Calculated properties

When monoclinic LiCuO₂ in P2₁/c, monoclinic is calculated with r2SCAN+U, the E_form is -1.23 eV/atom.
When monoclinic Li₃MnScTiO₆ in C2, monoclinic is calculated with r2SCAN+U, the shear modulus G is 62 GPa and the Young's modulus of elasticity is 158 GPa.
We ran DFT (r2SCAN) on cubic ScFe₂ in Fd-3m, cubic and found that its shear modulus G is 65 GPa and its Young's modulus of elasticity is 165 GPa.
When rhombohedral cadmium gallium selenide in R3, rhombohedral is calculated with r2SCAN+rVV10, the shear modulus G is 17 GPa and the Young's modulus of elasticity is 44 GPa.
We ran DFT (r2SCAN) on tetragonal Sr₅O₄Te in I-4, tetragonal and found that its magnetic moment per atom is 0.00 μ_B/atom.
When Ga4As3P in P-43m is calculated with DFT (r2SCAN), the volume per atom is 22.1 Å^3/atom.
We ran DFT (r2SCAN) on monoclinic GdTa₃O₉ in P2₁/m, monoclinic and found that its volume per atom is 12.6 Å^3/atom.
We ran DFT (r2SCAN) on Ba9Fe3N10 in P63/m and found that its density is 5.52 g/cm^3 and its atomization energy per atom is 4.36 eV/atom.
When Ti3GeSi2 in Cmcm is calculated with DFT (r2SCAN), the E_form is -0.73 eV/atom.
We ran DFT (r2SCAN) on the (010) face of orthorhombic CsZr₄Ga₂Sn₂ in Cmmm, orthorhombic and found that its surface energy σ is 0.28 J m-2.
When rocksalt lead(II) telluride in Fm-3m, cubic is calculated with PET-MAD, in a cluster expansion on structures that the potential relaxed and DFT didn't (remark: or higher), the order–disorder transition temperature from an MLIP-based cluster expansion is 4000 K and the temperature for complete loss of chemical long-range order from an MLIP cluster expansion (CE) is 4000 K.
We ran r2SCAN0 on monoclinic Sr₂LaAlO₅ in C2, monoclinic and found that its volume per atom is 14.0 Å^3/atom.
When tetragonal Sr₁₅Mg₁₆Si₁₆ in I4mm, tetragonal is calculated with DFT (r2SCAN), the density is 2.90 g/cm^3, the decomposition energy (negative if stable) is 32 meV per atom, the atomization energy per atom is 3.18 eV/atom and the density of states at the Fermi level is 0.18 per eV per atom.
We ran r2SCAN+rVV10 on orthorhombic BaCu₂O₄ in Pnma, orthorhombic and found that its E_form is -1.44 eV/atom.
We ran DFT (r2SCAN) on the (021) face of orthorhombic LaB₂C in Pbam, orthorhombic and found that its electron work function is 2.31 eV.
We ran DFT (r2SCAN) on tetragonal Na₂Nb₄O₅Cl₂ in I4/mmm, tetragonal and found that its B_0 is 86 GPa.